First-principles data

At the G0W0@ωB97X-D3(BJ)//ωB97X-D3(BJ) level, gaseous NMe2 (name: dimethylaminyl radical) (remark: not checked against measurements) shows an electron binding energy of occupied level 13, numbered downward from the highest with degenerate levels taken together of 23.2 eV, an electron binding energy of occupied level 14, numbered downward from the highest with degenerate levels taken together of 27.5 eV and an electron binding energy of occupied level 15, numbered downward from the highest with degenerate levels taken together of 28.4 eV. At the PBEsol on HSE06 geometries level, the Ir_Ti defect in rutile TiO₂ (charge +2, spin 3/2, about D2h symmetry, nucleus: Ti with 6 O at 1.93 to 2.06 Å, 3.63 Å from the atom with the most spin, mean of 4 alike) (remark: hardly checked against measurements for such a metal) shows an isotropic HFCC of titanium-47 of -0.81 MHz and an axial component of the ⁴⁷Ti hyperfine tensor, (A∥ − a_iso)/2 of -0.17 MHz. According to PBEsol on HSE06 geometries, the Lu_Hf defect in polar orthorhombic HfO₂ [Pca2₁] (charge 0, spin 1/2, about C1 symmetry, nucleus: Hf with 7 O at 2.05 to 2.20 Å, 3.17 Å from the atom with the most spin) (remark: a lower, rearranged state exists; the defect's images may have set the spin's place; the electron may be partly the host's own; the isotropic part lacks core polarization) has an isotropic hyperfine coupling constant of ¹⁷⁷Hf of -6.72 MHz and an axial part (A∥ − A_iso)/2 of the ¹⁷⁷Hf hyperfine tensor of -0.16 MHz. According to r2SCAN on HSE06 geometries, a nearest-neighbor Al_Hf–Hᵢ pair in ordered Hf₀.₅Zr₀.₅O₂ [Pc] (polar orthorhombic phase, Hf and Zr in alternate (001) planes, charge -1, spin 1/2, about C1 symmetry, nucleus: H with 1 O at 0.98 Å and 1 Zr at 2.46 Å, part of the defect, 3.0 Å from the atom with the most spin) (remark: this charge is never the stable one) has a ¹H Fermi contact coupling of 3.42 MHz, an axial component b of the ¹H hyperfine tensor (with A∥ = a + 2b) of 1.43 MHz and a spin-up minus spin-down electron count in the atom's Voronoi cell of 0.002 electrons.